* perovskite CaTiO3, (001) film clamped to the lattice of SrMoO3, space group Pmn21, pseudocubic axes a ≤ b: DFT (LDA) (remark: the same calculation in r2SCAN+rVV10 missed its lab check; the cell is polar, so this may be a frozen ferroelectric's response; r2SCAN+rVV10 missed a lab check of how strain shifts anatase's soft mode) a-axis soft-mode frequency 222 cm-1, soft-mode wavenumber along b 222 cm-1, frequency of the soft mode polarized along c 155 cm-1, relative contribution of the soft mode to the lattice dielectric constant along a 0.22, relative weight of the soft mode in the phonon part of the permittivity (E ∥ b) 0.22, relative contribution of the soft mode to the lattice dielectric constant along c 0.14
* rutile TiO2 with 2 La for Ti and 1 O vacancy in 8 formula units, lowest arrangement found, (110) film at 0% biaxial strain, space group P1, the ideal rutile cell's axes a ≤ b: DFT (LDA) (remark: the same calculation in r2SCAN+rVV10 missed its lab check; the rutile cell is partly reconstructed; for one orientation of the dopants; r2SCAN+rVV10 missed a lab check of how strain shifts anatase's soft mode; undoped rutile TiO2 comes out much too soft) a-axis soft-mode frequency 180 cm-1, soft-mode wavenumber along b 227 cm-1, frequency of the soft mode polarized along c 355 cm-1, relative contribution of the soft mode to the lattice dielectric constant along a 0.14, relative weight of the soft mode in the phonon part of the permittivity (E ∥ b) 0.12, relative contribution of the soft mode to the lattice dielectric constant along c 0.13
* RP Ca2HfO4, (001) epilayer with 0% biaxial strain, Pbca structure, axes follow the ideal RP unit cell, labeled so that a ≤ b: DFT-PBEsol (remark: the same calculation in r2SCAN+rVV10 missed its lab check; r2SCAN+rVV10 missed a lab check of how strain shifts anatase's soft mode) a-axis soft-mode frequency 89 cm-1, soft-mode wavenumber along b 89 cm-1, frequency of the soft mode polarized along c 186 cm-1, relative contribution of the soft mode to the lattice dielectric constant along a 0.12, relative weight of the soft mode in the phonon part of the permittivity (E ∥ b) 0.12, relative contribution of the soft mode to the lattice dielectric constant along c 0.29
* rutile TiO2 with 1 Ti replaced by Ge in a supercell of 8 formula units, (110)-oriented film, pseudomorphic on SnO2, P1 symmetry, axes of the ideal rutile cell with a ≤ b: DFT-PBEsol (remark: the same calculation in r2SCAN+rVV10 missed its lab check; for one orientation of the dopants; the cell is polar, so this may be a frozen ferroelectric's response; r2SCAN+rVV10 missed a lab check of how strain shifts anatase's soft mode; undoped rutile TiO2 comes out much too soft) a-axis soft-mode frequency 67 cm-1, soft-mode wavenumber along b 119 cm-1, frequency of the soft mode polarized along c 67 cm-1, relative contribution of the soft mode to the lattice dielectric constant along a 0.17, relative weight of the soft mode in the phonon part of the permittivity (E ∥ b) 0.18, relative contribution of the soft mode to the lattice dielectric constant along c 0.56
* superlattice built from repeated rutile TiO2/ZrO2 (110) bilayers, 2/2 cation-plane stacking, stress-free, P-1 symmetry, parent rutile axes (a ≤ b): DFT-PBEsol (remark: the same calculation in r2SCAN+rVV10 missed its lab check; undoped rutile TiO2 comes out much too soft) a-axis soft-mode frequency 171 cm-1, soft-mode wavenumber along b 157 cm-1, frequency of the soft mode polarized along c 75 cm-1, relative contribution of the soft mode to the lattice dielectric constant along a 0.51, relative weight of the soft mode in the phonon part of the permittivity (E ∥ b) 0.12, relative contribution of the soft mode to the lattice dielectric constant along c 0.32
* perovskite (SrTiO3)_8 cell with La occupying 1 and Li occupying 1 of the Sr positions, lowest arrangement found, stress-free, space group Amm2, pseudocubic axes a ≤ b ≤ c: DFT (LDA) (remark: the same calculation in r2SCAN+rVV10 missed its lab check; the cell is polar, so this may be a frozen ferroelectric's response; omits the quantum motion that keeps real SrTiO3 non-polar) a-axis soft-mode frequency 124 cm-1, soft-mode wavenumber along b 146 cm-1, frequency of the soft mode polarized along c 146 cm-1, relative contribution of the soft mode to the lattice dielectric constant along a 0.17, relative weight of the soft mode in the phonon part of the permittivity (E ∥ b) 0.14, relative contribution of the soft mode to the lattice dielectric constant along c 0.14
* PbSnO3 crystallized in a perovskite lattice, R3c, cell relaxed at zero pressure, pseudocubic frame with a ≤ b ≤ c: r2SCAN+rVV10 (remark: this method missed its lab check; the cell is polar, so this may be a frozen ferroelectric's response) a-axis soft-mode frequency 55 cm-1, soft-mode wavenumber along b 55 cm-1, frequency of the soft mode polarized along c 55 cm-1, relative contribution of the soft mode to the lattice dielectric constant along a 0.40, relative weight of the soft mode in the phonon part of the permittivity (E ∥ b) 0.29, relative contribution of the soft mode to the lattice dielectric constant along c 0.29
* TiO2 (rutile), (110) film strained 25% of the way to the lattice of SnO2, space group Ima2, the ideal rutile cell's axes a ≤ b: DFT (LDA) (remark: the same calculation in r2SCAN+rVV10 missed its lab check; functionals disagree on whether it's polar; the cell is polar, so this may be a frozen ferroelectric's response; its symmetry isn't settled; r2SCAN+rVV10 missed a lab check of how strain shifts anatase's soft mode; undoped rutile TiO2 comes out much too soft) a-axis soft-mode frequency 83 cm-1, soft-mode wavenumber along b 83 cm-1, frequency of the soft mode polarized along c 44 cm-1, relative contribution of the soft mode to the lattice dielectric constant along a 0.33, relative weight of the soft mode in the phonon part of the permittivity (E ∥ b) 0.33, relative contribution of the soft mode to the lattice dielectric constant along c 0.79
* RP Sr3Hf2O7, (001) film coherently strained by -2% in plane, C2/c, undistorted RP cell frame with a ≤ b: DFT (LDA) (remark: the same calculation in r2SCAN+rVV10 missed its lab check; r2SCAN+rVV10 missed a lab check of how strain shifts anatase's soft mode) a-axis soft-mode frequency 106 cm-1, soft-mode wavenumber along b 106 cm-1, frequency of the soft mode polarized along c 257 cm-1, relative contribution of the soft mode to the lattice dielectric constant along a 0.31, relative weight of the soft mode in the phonon part of the permittivity (E ∥ b) 0.31, relative contribution of the soft mode to the lattice dielectric constant along c 0.38
* superlattice built from repeated rutile TiO2/SiO2 (001) bilayers, alternating 3 and 3 cation planes, zero stress, space group Amm2, ideal rutile axes with a ≤ b: r2SCAN+rVV10 (remark: this method missed its lab check; the cell is polar, so this may be a frozen ferroelectric's response; undoped rutile TiO2 comes out much too soft) a-axis soft-mode frequency 147 cm-1, soft-mode wavenumber along b 147 cm-1, frequency of the soft mode polarized along c 337 cm-1, relative contribution of the soft mode to the lattice dielectric constant along a 0.21, relative weight of the soft mode in the phonon part of the permittivity (E ∥ b) 0.21, relative contribution of the soft mode to the lattice dielectric constant along c 0.21
* superlattice built from repeated rutile TiO2/SiO2 (001) bilayers, alternating 3 and 1 cation planes, zero stress, space group Amm2, ideal rutile axes with a ≤ b: DFT-PBEsol (remark: the same calculation in r2SCAN+rVV10 missed its lab check; the cell is polar, so this may be a frozen ferroelectric's response; undoped rutile TiO2 comes out much too soft) a-axis soft-mode frequency 197 cm-1, soft-mode wavenumber along b 197 cm-1, frequency of the soft mode polarized along c 134 cm-1, relative contribution of the soft mode to the lattice dielectric constant along a 0.24, relative weight of the soft mode in the phonon part of the permittivity (E ∥ b) 0.24, relative contribution of the soft mode to the lattice dielectric constant along c 0.67
* rutile TiO2 with 2 Al for Ti and 1 O vacancy in 8 formula units, lowest arrangement found, (101) film at +1% biaxial strain, space group P1, the ideal rutile cell's axes: DFT-PBEsol (remark: the same calculation in r2SCAN+rVV10 missed its lab check; r2SCAN+rVV10 missed a lab check of how strain shifts anatase's soft mode; undoped rutile TiO2 comes out much too soft) a-axis soft-mode frequency 254 cm-1, soft-mode wavenumber along b 254 cm-1, frequency of the soft mode polarized along c 127 cm-1, relative contribution of the soft mode to the lattice dielectric constant along a 0.13, relative weight of the soft mode in the phonon part of the permittivity (E ∥ b) 0.19, relative contribution of the soft mode to the lattice dielectric constant along c 0.58
* Sn-doped anatase TiO2 (4 Sn replacing Ti per 8 f.u.), SG P2221, 1 SQS cell, unstressed, ideal-anatase axes a ≤ b: r2SCAN+rVV10 (remark: this method missed its lab check) a-axis soft-mode frequency 44 cm-1, soft-mode wavenumber along b 44 cm-1, frequency of the soft mode polarized along c 315 cm-1, relative contribution of the soft mode to the lattice dielectric constant along a 0.23, relative weight of the soft mode in the phonon part of the permittivity (E ∥ b) 0.23, relative contribution of the soft mode to the lattice dielectric constant along c 0.13
* Sc-doped rutile TiO2 with 2 Sc replacing Ti and 1 O vacancy per 8 formula units, film orientation: (001), biaxial strain: 0%, configuration: lowest-energy found, space group: Imm2, axes: ideal rutile (a ≤ b): DFT-PBEsol (remark: the same calculation in r2SCAN+rVV10 missed its lab check; r2SCAN+rVV10 missed a lab check of how strain shifts anatase's soft mode; undoped rutile TiO2 comes out much too soft) a-axis soft-mode frequency 216 cm-1, soft-mode wavenumber along b 216 cm-1, frequency of the soft mode polarized along c 258 cm-1, relative contribution of the soft mode to the lattice dielectric constant along a 0.49, relative weight of the soft mode in the phonon part of the permittivity (E ∥ b) 0.49, relative contribution of the soft mode to the lattice dielectric constant along c 0.31
* DyAlO3 crystallized in a perovskite lattice, Pnma (No. 62), unstressed, pseudo-cubic axes ordered a ≤ b ≤ c: DFT-PBEsol (remark: the same calculation in r2SCAN+rVV10 missed its lab check) a-axis soft-mode frequency 207 cm-1, soft-mode wavenumber along b 211 cm-1, frequency of the soft mode polarized along c 211 cm-1, relative contribution of the soft mode to the lattice dielectric constant along a 0.63, relative weight of the soft mode in the phonon part of the permittivity (E ∥ b) 0.33, relative contribution of the soft mode to the lattice dielectric constant along c 0.33
* Hf-doped anatase TiO2 (1 Hf replacing Ti per 8 f.u.), (101) thin film, 0% in-plane biaxial strain, P-42m, in the ideal anatase cell setting: DFT (LDA) (remark: the same calculation in r2SCAN+rVV10 missed its lab check; r2SCAN+rVV10 missed a lab check of how strain shifts anatase's soft mode) a-axis soft-mode frequency 109 cm-1, soft-mode wavenumber along b 110 cm-1, frequency of the soft mode polarized along c 309 cm-1, relative contribution of the soft mode to the lattice dielectric constant along a 0.19, relative weight of the soft mode in the phonon part of the permittivity (E ∥ b) 0.19, relative contribution of the soft mode to the lattice dielectric constant along c 0.39
* LaAlO3 crystallized in a perovskite lattice, (001) film, -1% epitaxial strain, I4/mcm structure, pseudocubic cell with a ≤ b: DFT-PBEsol (remark: the same calculation in r2SCAN+rVV10 missed its lab check; r2SCAN+rVV10 missed a lab check of how strain shifts anatase's soft mode) a-axis soft-mode frequency 178 cm-1, soft-mode wavenumber along b 178 cm-1, frequency of the soft mode polarized along c 186 cm-1, relative contribution of the soft mode to the lattice dielectric constant along a 0.78, relative weight of the soft mode in the phonon part of the permittivity (E ∥ b) 0.78, relative contribution of the soft mode to the lattice dielectric constant along c 0.77
* rock-salt MgO with 1 Be for Mg in 16 formula units, (001) film clamped to the lattice of NbN, space group Cm, pseudocubic axes a ≤ b: r2SCAN+rVV10 (remark: this method missed its lab check; r2SCAN+rVV10 missed a lab check of how strain shifts anatase's soft mode) a-axis soft-mode frequency 220 cm-1, soft-mode wavenumber along b 220 cm-1, frequency of the soft mode polarized along c 494 cm-1, relative contribution of the soft mode to the lattice dielectric constant along a 0.17, relative weight of the soft mode in the phonon part of the permittivity (E ∥ b) 0.17, relative contribution of the soft mode to the lattice dielectric constant along c 0.11
* TiO2:Ga,Sb (rutile, 2 Ga_Ti + 2 Sb_Ti in 8 f.u.), lowest arrangement found, stress-free, space group Cmmm, the ideal rutile cell's axes a ≤ b: DFT-PBEsol (remark: the same calculation in r2SCAN+rVV10 missed its lab check; undoped rutile TiO2 comes out much too soft) a-axis soft-mode frequency 164 cm-1, soft-mode wavenumber along b 164 cm-1, frequency of the soft mode polarized along c 101 cm-1, relative contribution of the soft mode to the lattice dielectric constant along a 0.10, relative weight of the soft mode in the phonon part of the permittivity (E ∥ b) 0.10, relative contribution of the soft mode to the lattice dielectric constant along c 0.79
* Al-doped SrTiO3 perovskite with 1 Al on Ti sites and 1 interstitial hydrogen per 8 f.u., stress-free P1 cell, most stable ordering found, pseudocubic frame with a ≤ b ≤ c: r2SCAN+rVV10 (remark: this method missed its lab check; the cell is polar, so this may be a frozen ferroelectric's response; omits the quantum motion that keeps real SrTiO3 non-polar) a-axis soft-mode frequency 115 cm-1, soft-mode wavenumber along b 114 cm-1, frequency of the soft mode polarized along c 55 cm-1, relative contribution of the soft mode to the lattice dielectric constant along a 0.26, relative weight of the soft mode in the phonon part of the permittivity (E ∥ b) 0.38, relative contribution of the soft mode to the lattice dielectric constant along c 0.84
* KNbO3 crystallized in a perovskite lattice, (001) film, -3% epitaxial strain, P4mm structure, pseudocubic cell with a ≤ b: DFT (LDA) (remark: the same calculation in r2SCAN+rVV10 missed its lab check; the cell is polar, so this may be a frozen ferroelectric's response; r2SCAN+rVV10 missed a lab check of how strain shifts anatase's soft mode) a-axis soft-mode frequency 144 cm-1, soft-mode wavenumber along b 144 cm-1, frequency of the soft mode polarized along c 190 cm-1, relative contribution of the soft mode to the lattice dielectric constant along a 0.86, relative weight of the soft mode in the phonon part of the permittivity (E ∥ b) 0.86, relative contribution of the soft mode to the lattice dielectric constant along c 0.15
* SrTiO3 crystallized in a perovskite lattice, P1 phase, (111) thin film with -1% in-plane biaxial strain, axes apc ≤ bpc ≤ cpc: DFT-PBEsol (remark: the same calculation in r2SCAN+rVV10 missed its lab check; functionals disagree on whether it's polar; the soft mode is very sensitive to the pseudopotentials; the cell is polar, so this may be a frozen ferroelectric's response; its symmetry isn't settled; r2SCAN+rVV10 missed a lab check of how strain shifts anatase's soft mode; omits the quantum motion that keeps real SrTiO3 non-polar) a-axis soft-mode frequency 69 cm-1, soft-mode wavenumber along b 69 cm-1, frequency of the soft mode polarized along c 46 cm-1, relative contribution of the soft mode to the lattice dielectric constant along a 0.45, relative weight of the soft mode in the phonon part of the permittivity (E ∥ b) 0.48, relative contribution of the soft mode to the lattice dielectric constant along c 0.66
* perovskite CaTiO3, (111) film clamped to the lattice of SrRuO3, space group Pc, pseudocubic axes a ≤ b ≤ c: DFT (LDA) (remark: the same calculation in r2SCAN+rVV10 missed its lab check; the cell is polar, so this may be a frozen ferroelectric's response; r2SCAN+rVV10 missed a lab check of how strain shifts anatase's soft mode) a-axis soft-mode frequency 91 cm-1, soft-mode wavenumber along b 91 cm-1, frequency of the soft mode polarized along c 129 cm-1, relative contribution of the soft mode to the lattice dielectric constant along a 0.28, relative weight of the soft mode in the phonon part of the permittivity (E ∥ b) 0.28, relative contribution of the soft mode to the lattice dielectric constant along c 0.67
* Al-doped rutile TiO2 with 2 Al replacing Ti and 1 O vacancy per 12 formula units, one special quasirandom structure, relaxed to zero stress, P1, a ≤ b in the ideal rutile setting: DFT-PBEsol (remark: the same calculation in r2SCAN+rVV10 missed its lab check; the cell is polar, so this may be a frozen ferroelectric's response; undoped rutile TiO2 comes out much too soft) a-axis soft-mode frequency 46 cm-1, soft-mode wavenumber along b 46 cm-1, frequency of the soft mode polarized along c 72 cm-1, relative contribution of the soft mode to the lattice dielectric constant along a 0.51, relative weight of the soft mode in the phonon part of the permittivity (E ∥ b) 0.55, relative contribution of the soft mode to the lattice dielectric constant along c 0.29